According to HSE06 ΔSCF on r2SCAN geometries, a Ga atom (neighbours O at 1.85, 1.85 and 1.85 Å; H at 1.59 Å; nearest metal Ga at 2.96 Å; 1.59 Å from the defect) at interstitial H (charge -1; as H on metal; nearest metals Ga at 1.6 Å, In at 2.3 Å, Ga at 3.0 Å, In at 3.1 Å and Ga at 3.2 Å) in amorphous InGaO_x (In/Ga = 1/5) (remark: not checked against measurements; a learned potential made the glass; usually not the lowest form at this charge; without the cell's charged background, about 0.2 eV higher per unit of positive charge) has a Ga 2p BE shift vs. mean Ga BE of the defect-free film of -0.27 eV.
At the r2SCAN ΔSCF level, a Ga atom (with a share of the trapped electrons; neighbours O at 1.89 and 1.95 Å; H at 1.62 Å; nearest metal In at 2.61 Å; 1.59 Å from the defect) at an O vacancy with one H 2.6 Å away (charge -1; as H on metal; the missing O was bonded to 1 In, 1 Ga and 1 Zn; the metals nearest to the vacant site are In at 1.5 Å, Ga at 1.6 Å, Ga at 2.6 Å, Ga at 3.5 Å and Ga at 3.6 Å) in amorphous InGaZnO4 (remark: not checked against measurements; a learned potential made the glass; the structure isn't a minimum in HSE06; metals trap two of the electrons, and in HSE06 such forms are almost never as stable as charge +1; without the cell's charged background, about 0.2 eV higher per unit of positive charge) shows a Ga 2p BE shift vs. mean Ga BE of the defect-free film of -0.56 eV.
At the HSE06 ΔSCF on r2SCAN geometries level, a Ga atom (neighbours O at 1.82, 1.88, 1.91 and 1.92 Å; nearest metal Ga at 2.99 Å; 2.25 Å from the defect) at an O vacancy (charge +2; the missing O was bonded to 3 Ga; nearest metals Ga at 2.0 Å, Ga at 2.1 Å, Ga at 2.2 Å, In at 3.2 Å and Ga at 3.7 Å) in amorphous InGaO_x (In/Ga = 1/2) (remark: not checked against measurements; a learned potential made the glass; includes a lasting rearrangement of the glass; without the cell's charged background, about 0.2 eV higher per unit of positive charge) shows a Ga 2p BE shift vs. mean Ga BE of the defect-free film of 0.89 eV.
At the HSE06 ΔSCF on r2SCAN geometries level, a Ga atom (neighbours O at 1.87, 1.88 and 1.93 Å; H at 1.53 Å; nearest metal Ga at 3.02 Å; 1.53 Å from the defect) at an O vacancy with one H 3.0 Å away (charge -1; as H on metal; the missing O was bonded to 2 Ga and 1 Zn; the metals nearest to the vacant site are Zn at 1.8 Å, In at 2.0 Å, In at 2.5 Å, Ga at 3.3 Å and Ga at 3.5 Å) in a-In–Ga–Zn–O with cation ratio In:Ga:Zn = 2:3:1 (remark: not checked against measurements; a learned potential made the glass; metals trap two of the electrons, and in HSE06 such forms are almost never as stable as charge +1; includes a lasting rearrangement of the glass; without the cell's charged background, about 0.2 eV higher per unit of positive charge) shows a Ga 2p BE shift vs. mean Ga BE of the defect-free film of 0.14 eV.
According to LAK ΔSCF on r2SCAN geometries, a Ga atom (neighbours O at 1.87, 1.91, 1.96 and 2.24 Å; H at 1.64 Å; nearest metal Ga at 2.81 Å; 1.64 Å from the defect) at an O vacancy holding one H (charge +1; as H on metal; the missing O was bonded to 2 In and 2 Ga; nearest metals Ga at 1.8 Å, In at 2.2 Å, Ga at 2.3 Å, In at 2.4 Å and Ga at 3.4 Å) in amorphous InGaO_x (In/Ga = 2/1) (remark: not checked against measurements; a learned potential made the glass; the structure isn't a minimum in HSE06; without the cell's charged background, about 0.2 eV higher per unit of positive charge) has a Ga 2p BE shift vs. mean Ga BE of the defect-free film of 0.16 eV.
At the PBEsol ΔSCF on HSE06 geometries level, a Ga atom (bonded to 4 O at 1.80 to 1.93 Å; 3.7 Å from the defect's centre; 0.9 Å into the amorphous HfO2 from the interface) at N on O's site with added H (charge +6; 1.2 Å into the amorphous In3GaZn2O8 from the interface) in a stack of amorphous HfO2 on amorphous In3GaZn2O8 (remark: atoms' shifts narrowly missed their lab check; one small model of the interface; includes a wider rearrangement of the stack; atoms move off their sites; includes this model's interface dipole) shows a ΔE$_B$(Ga 2p) referenced to the average line position inside the a-In$_3$GaZn$_2$O$_8$ layer without the defect of 0.96 eV, an initial-state contribution to the Ga 2p core-level shift relative to the mean line position inside defect-free amorphous In$_3$GaZn$_2$O$_8$ of 1.04 eV and a final-state term in ΔE$_B$(Ga 2p), taking the interior mean of the defect-free amorphous In$_3$GaZn$_2$O$_8$ as zero of -0.08 eV.
At the LAK ΔSCF on r2SCAN geometries level, a Ga atom (neighbours O at 1.80, 1.86, 1.86 and 1.98 Å; nearest metal Ga at 2.99 Å; 2.76 Å from the defect) at an O vacancy (charge +2; the missing O was bonded to 2 Ga and 1 Zn; nearest metals Zn at 1.9 Å, Ga at 2.5 Å, Ga at 2.8 Å, Ga at 2.8 Å and Ga at 3.2 Å) in amorphous Ga-Zn oxide (Ga:Zn = 2:1) (remark: not checked against measurements; a learned potential made the glass; without the cell's charged background, about 0.2 eV higher per unit of positive charge) shows a Ga 2p BE shift vs. mean Ga BE of the defect-free film of 0.38 eV.
According to HSE06 ΔSCF on r2SCAN geometries, a Ga atom (neighbours O at 1.84, 1.86 and 1.91 Å; H at 1.58 Å; nearest metal Zn at 2.96 Å; 1.58 Å from the defect) at an O vacancy holding one H (charge +1; as H on metal; the missing O was bonded to 1 Ga and 3 Zn; nearest metals Ga at 1.7 Å, Zn at 2.2 Å, Zn at 2.3 Å, Zn at 2.6 Å and Zn at 3.4 Å) in amorphous GaZnO_x (Ga/Zn = 1/2) (remark: not checked against measurements; a learned potential made the glass; without the cell's charged background, about 0.2 eV higher per unit of positive charge) has a Ga 2p BE shift vs. mean Ga BE of the defect-free film of 0.03 eV.
At the HSE06 ΔSCF on r2SCAN geometries level, a Ga atom (with a share of the trapped electrons; neighbours O at 1.90, 1.92 and 1.98 Å; nearest metal In at 2.69 Å; 2.34 Å from the defect) at interstitial H (charge -1; as a hydroxyl; nearest metals Ga at 2.3 Å, In at 2.5 Å, Ga at 2.5 Å, In at 2.6 Å and In at 2.9 Å) in amorphous In-Ga-Zn oxide (In:Ga:Zn = 3:2:1) (remark: not checked against measurements; a learned potential made the glass; metals trap two of the electrons, and in HSE06 such forms are almost never as stable as charge +1; includes a lasting rearrangement of the glass; without the cell's charged background, about 0.2 eV higher per unit of positive charge) shows a Ga 2p BE shift vs. mean Ga BE of the defect-free film of -0.44 eV.
At the HSE06 ΔSCF on r2SCAN geometries level, a Ga atom (neighbours O at 1.86, 1.87, 1.90 and 1.99 Å; nearest metal Zn at 3.14 Å) in a-In–Ga–Zn–O with cation ratio In:Ga:Zn = 3:1:1 (non-defective cell, melt-quench realization 8) (remark: not checked against measurements; a learned potential made the glass) shows a Ga 2p BE shift vs. mean Ga BE of the defect-free film of 0.00 eV.
At the r2SCAN ΔSCF level, Ga on Zr's site next to Nb on Zr's site in monoclinic ZrO2 (P21/c) (charge 0, atom: Ga with 6 O at 1.92 to 2.21 Å, part of the defect) (remark: such values missed their lab check, which had only other elements) shows a Ga 2p XPS chemical shift vs. Ga on the Zr site (q = -1) of 0.13 eV, an initial-state Ga 2p binding-energy shift with respect to the Ga_Zr defect with charge -1 of 0.13 eV and a core-hole screening contribution to the Ga 2p binding-energy shift with respect to substitutional Ga_Zr with charge -1 of 0.00 eV.
According to r2SCAN ΔSCF, a Ga atom (with a share of the trapped electrons; neighbours O at 1.90, 1.93 and 1.97 Å; nearest metal Ga at 2.50 Å; 1.87 Å from the defect) at an O vacancy holding one H (charge -1; as H on metal; the missing O was bonded to 3 Ga; nearest metals Ga at 1.7 Å, Ga at 1.9 Å, Ga at 2.1 Å, Ga at 3.1 Å and Ga at 3.3 Å) in amorphous Ga2O3 (remark: not checked against measurements; a learned potential made the glass; metals trap two of the electrons; includes a lasting rearrangement of the glass; without the cell's charged background, about 0.2 eV higher per unit of positive charge) has a Ga 2p BE shift vs. mean Ga BE of the defect-free film of -0.24 eV.
At the PBEsol ΔSCF on HSE06 geometries level, a Ga atom (bonded to 3 N at 1.91 to 1.93 Å and 1 F at 1.91 Å; bonded to the added F; 1.1 Å into the GaN from the interface at the Ga face (0001) of GaN) at an O vacancy with added 2 F (charge 0; 0.7 Å into the amorphous Al2O3 from the interface at the Ga face (0001) of GaN) in a stack of Al$_2$O$_3$/GaN(0001) (remark: atoms' shifts narrowly missed their lab check; one small model of the interface; the glass has partly ordered) shows a ΔE$_B$(Ga 2p) relative to the same atom in the defect-free system of 0.44 eV, an initial-state Ga 2p binding energy shift relative to the same atom in the defect-free structure of 0.35 eV and a screening part of the defect-induced Ga 2p core-level shift (same atom, with vs. without the defect) of 0.09 eV.
At the PBEsol ΔSCF on r2SCAN geometries level, Zr on the In site next to Ga on the In site in cubic In$_2$O$_3$ (charge +1, on the In site with 6 O at 2.18 Å and the In site with 6 O at 2.13 to 2.23 Å, atom: Ga with 6 O at 2.02 to 2.11 Å, part of the defect) (remark: such values missed their lab check, which had only other elements) shows a Ga 2p XPS chemical shift vs. Ga on the In site (q = 0) of 0.32 eV.
According to r2SCAN ΔSCF on HSE06 geometries, a Ga atom (bonded to 3 O at 1.77 to 1.80 Å and 1 S at 2.28 Å; bonded to the added S; 1.0 Å into the amorphous InGaZnO4 from the interface) at an O vacancy with added S (charge +2; 1.6 Å into the amorphous InGaZnO4 from the interface) in a stack of amorphous Al2O3 on amorphous InGaZnO4 (remark: atoms' shifts narrowly missed their lab check; one small model of the interface) has a ΔE$_B$(Ga 2p) referenced to the average line position inside the a-InGaZnO$_4$ layer without the defect of 0.19 eV.
According to HSE06 ΔSCF, a Ga atom (bonded to 3 N at 1.90 to 1.92 Å and 1 F at 1.98 Å; bonded to the added F; 1.2 Å into the Al0.25Ga0.75N from the interface at the Ga face (0001) of Al0.25Ga0.75N) at an O vacancy with added F (charge +1; 0.8 Å into the amorphous Al2O3 from the interface at the Ga face (0001) of Al0.25Ga0.75N) in a stack of Al$_2$O$_3$/Al$_{0.25}$Ga$_{0.75}$N(0001) (remark: atoms' shifts narrowly missed their lab check; one small model of the interface; the glass has partly ordered) has a Ga 2p core-level shift (CLS) from the mean binding energy inside the Al$_{0.25}$Ga$_{0.75}$N in the absence of the defect of 1.08 eV.
According to LAK ΔSCF on r2SCAN geometries, a Ga atom (neighbours O at 1.94, 1.95, 2.06 and 2.12 Å; H at 1.53 Å; nearest metal Ga at 3.06 Å; 1.53 Å from the defect) at an O vacancy holding two H (charge 0; as two H on metals; the missing O was bonded to 3 Ga; nearest metals Ga at 1.9 Å, Ga at 2.1 Å, Ga at 2.6 Å, Ga at 3.0 Å and Ga at 3.4 Å) in amorphous GaZnO_x (Ga/Zn = 5/1) (remark: not checked against measurements; a learned potential made the glass) has a Ga 2p BE shift vs. mean Ga BE of the defect-free film of -0.48 eV.
At the LAK ΔSCF on r2SCAN geometries level, the nearest metal to an H on metal at an O vacancy holding one H (charge +1) in amorphous InGaO_x (In/Ga = 1/1) (remark: not checked against measurements; a learned potential made the glass; without the cell's charged background, about 0.2 eV higher per unit of positive charge; some sites include a lasting rearrangement of the glass) shows a site-averaged Ga 2p CLS (17 Ga sites, site BE minus mean Ga BE in the defect-free film) of 0.16 eV, a minimum Ga 2p core-level shift (CLS) across 17 Ga sites, referenced to the mean Ga binding energy in the defect-free film of -0.29 eV, a highest gallium 2p binding-energy shift among the 17 sites occupied by gallium, with that element's mean in the defect-free film taken as zero of 0.83 eV, a relative Ga 2p binding energy (Ga mean in the defect-free film set to zero), mean across the 10 sites with 3 O + 1 H coordination of 0.17 eV and a relative Ga 2p binding energy (Ga mean in the defect-free film set to zero), mean across the 7 sites with 4 O + 1 H coordination of 0.14 eV.
According to r2SCAN ΔSCF on HSE06 geometries, a Ga atom (bonded to 1 H at 1.80 Å and 4 N at 1.98 to 2.03 Å; bonded to the added H; 4.0 Å into the GaN from the interface at the N face (000-1) of GaN) at interstitial H (charge -1; 4.7 Å into the GaN from the interface at the N face (000-1) of GaN) in a stack of Si$_3$N$_4$/GaN (polar faces) (remark: atoms' shifts narrowly missed their lab check; one small model of the interface) has a ΔE$_B$(Ga 2p) relative to the same atom in the defect-free system of -0.73 eV.
According to r2SCAN ΔSCF, a Ga atom (neighbours O at 1.89, 1.93, 2.02 and 2.05 Å; H at 1.56 Å; nearest metal Ga at 3.01 Å; 1.56 Å from the defect) at interstitial H (charge -1; as H on metal; nearest metals Ga at 1.6 Å, Zn at 2.7 Å, Ga at 3.1 Å, Ga at 3.2 Å and Zn at 3.3 Å) in a-In–Ga–Zn–O with cation ratio In:Ga:Zn = 1:4:1 (remark: not checked against measurements; a learned potential made the glass; usually not the lowest form at this charge; without the cell's charged background, about 0.2 eV higher per unit of positive charge) has a Ga 2p BE shift vs. mean Ga BE of the defect-free film of -0.74 eV.
At the r2SCAN ΔSCF level, Mo at an interstitial site in wurtzite GaN (charge +4, atom: Ga with 4 N at 1.84 to 2.13 Å, 1 Mo at 2.44 Å and 3 Ga at 2.59 to 2.69 Å, 2.4 Å from the defect) (remark: such values missed their lab check, which had only other elements) shows a Ga 2p core-level shift relative to the perfect crystal of 2.07 eV, a Ga 2p initial-state CLS vs. defect-free bulk of 2.35 eV and a ΔE$_B$(Ga 2p) due to final-state effects (vs. the pristine host) of -0.28 eV.
According to HSE06 ΔSCF on r2SCAN geometries, Ni at an interstitial site in zinc-blende GaAs (charge 0, atom: Ga with 1 Ni at 2.42 Å and 4 As at 2.44 to 2.52 Å, 2.4 Å from the defect) (remark: such values missed their lab check, which had only other elements; one k-point can split like atoms by about 0.3 eV) has a Ga 2p core-level shift relative to the perfect crystal of -0.14 eV.
According to PBEsol ΔSCF on HSE06 geometries, a Ga atom (bonded to 4 O at 1.78 to 2.08 Å; 4.5 Å from the defect's centre; 1.2 Å into the β-Ga2O3 from the interface) at interstitial H (charge +1; 0.3 Å into the β-Ga2O3 from the interface) in a stack of amorphous SiO2 on β-Ga2O3(-201) (remark: atoms' shifts narrowly missed their lab check; one small model of the interface; a lower structure may be missing) has a Ga 2p core-level binding-energy shift vs. the mean line in undefected β-Ga$_2$O$_3$ of 0.75 eV, an initial-state part of the Ga 2p shift (relative to the mean line inside the β-Ga2O3 without the defect) of 0.79 eV and a final-state (screening) part of the Ga 2p shift (relative to the mean line inside the β-Ga2O3 without the defect) of -0.04 eV.
At the r2SCAN ΔSCF on HSE06 geometries level, a Ga atom (bonded to 2 N at 1.95 to 1.99 Å and 1 O at 2.22 Å; bonded to the added O; 0.6 Å into the GaN from the interface at the Ga face (0001) of GaN) at an N vacancy with added O (charge 0; spin moment 1 μB; 1.4 Å into the GaN from the interface at the Ga face (0001) of GaN) in a stack of SiO$_2$/GaN (polar faces) (remark: atoms' shifts narrowly missed their lab check; one small model of the interface; the mean of any spin-split line) shows a ΔE$_B$(Ga 2p) relative to the same atom in the defect-free system of -0.37 eV.
At the LAK ΔSCF on r2SCAN geometries level, a Ga atom (neighbours O at 1.81, 1.85, 1.87 and 1.88 Å; nearest metal Ga at 2.79 Å; 3.96 Å from the defect) at an O vacancy (charge +2; the missing O was bonded to 1 In and 2 Ga; nearest metals In at 2.2 Å, Ga at 2.4 Å, Ga at 2.8 Å, Ga at 2.9 Å and Zn at 3.0 Å) in a-In–Ga–Zn–O with cation ratio In:Ga:Zn = 1:3:2 (remark: not checked against measurements; a learned potential made the glass; without the cell's charged background, about 0.2 eV higher per unit of positive charge) shows a Ga 2p BE shift vs. mean Ga BE of the defect-free film of 0.72 eV.
At the LAK ΔSCF on r2SCAN geometries level, a Ga atom (with a share of the trapped electrons; neighbours O at 1.88, 1.91 and 2.06 Å; nearest metal In at 2.65 Å; 1.59 Å from the defect) at an O vacancy with one H 2.9 Å away (charge -1; as H on metal; the missing O was bonded to 2 In, 1 Ga and 1 Zn; the metals nearest to the vacant site are Ga at 1.6 Å, In at 1.9 Å, Zn at 2.3 Å, In at 2.3 Å and Zn at 3.0 Å) in amorphous In-Ga-Zn oxide (In:Ga:Zn = 2:1:1) (remark: not checked against measurements; a learned potential made the glass; it may ionize in a larger cell; metals trap two of the electrons, and in HSE06 such forms are almost never as stable as charge +1; without the cell's charged background, about 0.2 eV higher per unit of positive charge) shows a Ga 2p BE shift vs. mean Ga BE of the defect-free film of -0.43 eV.
According to r2SCAN ΔSCF, Mg on the Ti site next to Ga on the Ti site in rutile TiO$_2$ (P4$_2$/mnm) (charge -3, atom: Ga with 6 O at 1.93 to 2.00 Å, part of the defect) (remark: such values missed their lab check, which had only other elements) has a Ga 2p XPS chemical shift vs. Ga on the Ti site (q = -1) of -0.10 eV, an initial-state Ga 2p binding-energy shift with respect to the Ga_Ti defect with charge -1 of -0.10 eV and a core-hole screening contribution to the Ga 2p binding-energy shift with respect to substitutional Ga_Ti with charge -1 of 0.00 eV.
At the HSE06 ΔSCF level, a Ga atom (bonded to 3 O at 1.78 to 1.83 Å and 1 Cl at 2.26 Å; bonded to the added Cl; 6.3 Å into the amorphous InGaZnO4 from the interface) at an O vacancy with added Cl (charge +1; 6.4 Å into the amorphous InGaZnO4 from the interface) in a stack of model 2 of an amorphous SiO$_2$ film on amorphous InGaZnO$_4$ (remark: atoms' shifts narrowly missed their lab check; one small model of the interface; includes a wider rearrangement of the stack) shows a ΔE$_B$(Ga 2p) referenced to the average line position inside the a-InGaZnO$_4$ layer without the defect of 0.26 eV.
According to r2SCAN ΔSCF on HSE06 geometries, a Ga atom (bonded to 3 N at 1.97 to 2.10 Å and 1 Ga at 2.67 Å; 1.8 Å from the defect's centre; 6.4 Å into the GaN from the interface at the Ga face (0001) of GaN) at an N vacancy (charge -1; 6.2 Å into the GaN from the interface at the N face (000-1) of GaN) in a stack of epitaxial Al$_{0.25}$Ga$_{0.75}$N on GaN(0001) with no misfit strain relaxation (remark: atoms' shifts narrowly missed their lab check; one small model of the interface; the alloy is an ordered stand-in) has a Ga 2p core-level shift (CLS) from the mean binding energy inside the GaN in the absence of the defect of -0.84 eV.
According to LAK ΔSCF on r2SCAN geometries, a Ga atom (neighbours O at 1.82, 1.85 and 1.86 Å; H at 1.67 Å; nearest metal Zn at 2.94 Å; 1.67 Å from the defect) at an O vacancy holding one H (charge -1; as H on metal; the missing O was bonded to 1 Ga and 3 Zn; nearest metals Ga at 1.8 Å, Zn at 1.9 Å, Zn at 2.5 Å, Zn at 2.9 Å and Zn at 3.3 Å) in a-In–Ga–Zn–O with cation ratio In:Ga:Zn = 2:1:3 (remark: not checked against measurements; a learned potential made the glass; it may ionize in a larger cell; metals trap two of the electrons, and in HSE06 such forms are almost never as stable as charge +1; without the cell's charged background, about 0.2 eV higher per unit of positive charge) has a Ga 2p BE shift vs. mean Ga BE of the defect-free film of 0.11 eV.
At the LAK ΔSCF on r2SCAN geometries level, a Ga atom (with a share of the trapped electrons; neighbours O at 1.86, 1.88 and 1.96 Å; nearest metal Zn at 2.46 Å; 1.83 Å from the defect) at an O vacancy holding one H (charge -1; as H on metal; the missing O was bonded to 1 Ga and 2 Zn; nearest metals Zn at 1.4 Å, Ga at 1.8 Å, Zn at 2.0 Å, Zn at 3.4 Å and In at 3.6 Å) in a-In–Ga–Zn–O with cation ratio In:Ga:Zn = 1:1:4 (remark: not checked against measurements; a learned potential made the glass; it may ionize in a larger cell; metals trap two of the electrons, and in HSE06 such forms are almost never as stable as charge +1; without the cell's charged background, about 0.2 eV higher per unit of positive charge) shows a Ga 2p BE shift vs. mean Ga BE of the defect-free film of -1.32 eV.
At the HSE06 ΔSCF on r2SCAN geometries level, Ga on a lattice site next to Bi on a lattice site in diamond-cubic Ge (at the measured lattice, charge 0, atom: Ga with 3 Ge at 2.40 Å and 1 Bi at 2.68 Å, part of the defect) (remark: such values missed their lab check, which had only other elements; one k-point can split like atoms by about 0.3 eV) shows a Ga 2p XPS chemical shift vs. Ga on the Ge site (q = -1) of 0.47 eV.